| crystal | system | functional | remark | result |
|---|---|---|---|---|
| V_Si defect near SiO2-covered Si(001) (model 3) | 4.9 Å into the Si from interface 1, at a site bonded to 4 Si | HSE06 | one site in one model; one charge is only metastable; this method missed its lab check | +2/+1 CTL with respect to the VBM of Si -0.24 eV; trap level depth E_c − E_t for the +2/+1 transition, relative to E_c of silicon 1.37 eV; (+2/+1) charge transition level above the VBM of amorphous SiO2 3.17 eV; thermodynamic transition level (+2/+1), energy below the conduction band minimum of amorphous SiO2 4.30 eV |
| O vacancy near the interface of HfO2/SiO2 on Si(001) | 3.6 Å into the amorphous HfO2 from interface 3, the second interface of SiO2 with HfO2, at a site bonded to 3 Hf | HISS | one site in one model; a metastable level in HSE06; not converged with the cell's size; a lower structure may be missing; the same calculation in HSE06 missed its lab check | +2/+1 CTL with respect to the VBM of Si 0.71 eV |